Task: estimate the r2SCAN+rVV10 result for Al(001) on MgTiO3(10−14) (ilmenite structure).
Answer: interface distance d$_{int}$ 1.11 Å

Q: What does r2SCAN+rVV10 give for Ga$_{2}$O$_{3}$ (010) (β-gallia type) covered by Sb (0001)?
A: The interface distance d$_{int}$ is 2.16 Å.

Task: estimate the r²SCAN result for amorphous SiO$_{0.44}$N$_{1.04}$ on a Ge substrate (remark: a learned potential made the glass; this method failed its lab check).
Answer: dielectric layer mass density 2.609 g/cm^3 and ε$_{∞}$ of the gate dielectric 3.225

Q: What does r2SCAN+rVV10 give for the hexagonal Tb (0001)/hexagonal CuScO$_{2}$ (10$\bar{1}$0) interface?
A: The minimum distance across the interface d$_{min}$ is 2.17 Å and the interface dipole potential is -0.40 eV.

Task: estimate the r2SCAN+rVV10 result for rock salt-type LiF (001) covered by W (110).
Answer: interface distance d$_{int}$ 2.49 Å

Task: estimate the r²SCAN result for an a-SiO$_{2}$/mostly crystalline HfO$_{2}$ interface with a layer of V oxide at a coverage of 3.6×10¹⁴ cations/cm² (remark: a learned potential made the glass; this method failed its lab check).
Answer: threshold voltage shift -0.183 V, thickness increase 1.880 Å and formation energy E$_{f}$ per cation (crystalline oxide reference) -0.175 eV

Task: estimate the HSE result for the GaAs/Ge(001) heterojunction with Si replacing an interfacial Ge atom (1.55 × 10¹⁴ atoms per square centimeter).
Answer: relative energy E$_{rel}$ on an interior Ge lattice site (main interface site taken as zero) 0.07 eV, E(Ge site, 3rd atomic layer of Ge) − E(main interface site) 0.06 eV and energy change on moving the impurity from the main interface site to a substitutional site in the first germanium atomic layer 0.00 eV

Task: estimate the r2SCAN+rVV10 result for the δ-Ni$_{2}$Si (101)/ilmenite-type CaSnO$_{3}$ (10$\bar{1}$4) interface.
Answer: minimum distance across the interface d$_{min}$ 1.63 Å and interface dipole potential 1.04 eV